First-principles data

compound, symmetry, theory, volume per atom [Å³ per atom]
CuAlSnS4, I-4, DFT-r2SCAN, 21.8
MnRu2, Pnma, DFT-r2SCAN, 13.4
rubidium hexachloroantimonate(V) (RbSbCl6), P42/mcm, DFT-PBE, 35.9
Gd5Si2Sb2, Cmce, DFT-PBE, 26.7
Ta2TeSe3, Pm, r2SCAN+rVV10, 23.6
Li2B3N3Se, P321, DFT-r2SCAN, 13.5
EuP2N4, I-4, DFT-PBE, 13.0
KCuMn3S4, Ima2, DFT-PBE, 23.2
K3NiO2(O2), P-1, r2SCAN+U, 16.8
LaMn2SiP, I4mm, DFT-r2SCAN, 17.9
Be2MoSi2N5, P3m1, DFT-r2SCAN, 9.4
Bi4As2Te3, P-3m1, r2SCAN+rVV10, 31.2